When IrPS in P213 (+2.4% uniaxial strain along [001]) is calculated with r²SCAN (remark: without LO-TO splitting), the maximum zone-center phonon frequency (no LO-TO splitting) is 468 cm⁻¹. We ran r²SCAN on ordered HgSe0.5S0.5 in P-4m2 and found that its mean atomic volume is 27.9 Å^3/atom. When Sc3In3Al2N8 in P2/m is calculated with PET-OMat-S (machine-learned potential), the mean atomic volume is 11.4 Å^3/atom. When LaVO4 in I41/a (started as I41/a) is calculated with PET-OMAD-S (machine-learned potential), the lowest zone-centre optic mode frequency (negative when imaginary) is 49.51 cm⁻¹.